Calculated properties

La2FeAuN (P4/mmm) / DFT-r2SCAN / EFG tensor eigenvalue Vzz for Au 10.0 ×10²¹ V/m² / η of the EFG at Au 0.12 / absolute value of eQV_zz/h at the gold nucleus 132 MHz / highest pure quadrupole resonance frequency of gold 66.4 MHz
hexagonal Sc₃IrPd₂Sn₃ (P6̄2m, No. 189) / DFT-r2SCAN / EFG tensor eigenvalue Vzz for Ir 26.5 ×10²¹ V/m² / η of the EFG at Ir 0.00
tetragonal EuIr₄In₂Ge₄ (I4̄2m, No. 121) / DFT-r2SCAN / EFG tensor eigenvalue Vzz for Ir -15.7 ×10²¹ V/m² / η of the EFG at Ir 0.18
tetragonal CaPtGaAl₂ (I4mm, No. 107) / DFT-r2SCAN / EFG tensor eigenvalue Vzz for Pt -8.30 ×10²¹ V/m² / η of the EFG at Pt 0.00